Calculated properties

InY₂ (No. 194) | r2SCAN | enthalpy of formation -0.50 eV per atom
Hf₂Ca₃O₇ (No. 63) | G0W0 with spin-orbit coupling | computed band gap 6.23 eV
Al₃Ca₂Si (No. 166) | r2SCAN | enthalpy of formation -0.37 eV per atom
Nb₂Pm₃N₆ (No. 139) | r2SCAN | density 7.36 g/cc | formation energy ΔEcp relative to the most competing phases -14 meV per atom | D(EF) 0.13 per eV per atom
NiFeSb₄ (No. 10) | r2SCAN | largest atom-resolved magnetic moment 1.44 μB | magnetic polarization J 0.00 T | modulus of the electron spin polarization P(EF) 0.00 % | energy of the lowest non-ferromagnetic order relative to the ferromagnetic state -14 meV per magnetic atom
AlMg₅Ca₅KSi₁₂O₃₆ (No. 5), (010) surface | r2SCAN | surface energy σ 1.09 J/m2
CsHPO3F (P-1) | r2SCAN | cell volume per atom 16.3 Å³ per atom
Nb₂Ti₃Ge₃ (No. 193), (0001) surface | r2SCAN | surface energy σ 1.89 J/m2